First-principles data

| crystal | symmetry | system | method | result |
|---|---|---|---|---|
| Ce2Rh3PtSi4 | Ibam | - | DFT-r2SCAN | max. atomic moment 0.77 μ_B; μ_0M_s 0.00 T; absolute value of the spin polarization at EF 6 %; FM stabilisation energy against the most favourable competing order -10 meV per magnetic atom |
| AcSiO2N | C2 | - | DFT-r2SCAN | magnetization M 0.00 Bohr magnetons per atom |
| Sc2Zr3Si4 | P21/c | species: O2 | DFT-r2SCAN | energy liberated on incorporation of O2 12.12 eV per molecule; O2 uptake by weight in the first reaction step 1.7 % |
| CdSeO3 (cadmium selenite) | Pnma | - | r²SCAN+rVV10 | shear modulus 33 GPa; modulus of elasticity in tension 89 GPa |
| MgV3O4 | I4/mmm | - | r²SCAN+U | calculated electronic band gap 2.03 eV |
| KCH3 | P63mc | - | DFT-HSE06 | calculated electronic band gap 3.46 eV |
| AcNbO4 | I41/a | - | DD-r²SCANH with spin-orbit coupling | calculated electronic band gap 7.07 eV |
| CaZn2As2 | P-3m1 | - | DFT-r2SCAN | E_f -0.81 eV/atom |
| Sr2CrOsO6 | Fm-3m | - | r²SCAN+rVV10 | ρ 7.25 g/cm^3; E_hull (compound itself excluded from the hull) -88 meV per atom; cohesive energy Ec 5.82 eV/atom |
| YNiRuSi2 | I-4m2 | - | DFT-r2SCAN | E_f -0.91 eV/atom |
| Rb4PbO4 | P-421c | - | DFT-PBE | ρ 4.64 g/cm^3; E_hull (compound itself excluded from the hull) 36 meV per atom; cohesive energy Ec 3.23 eV/atom |
| NaBaPdS7 | C2/m | non-spin-polarized | r²SCAN+rVV10 | mean atomic volume 23.4 Å³/atom |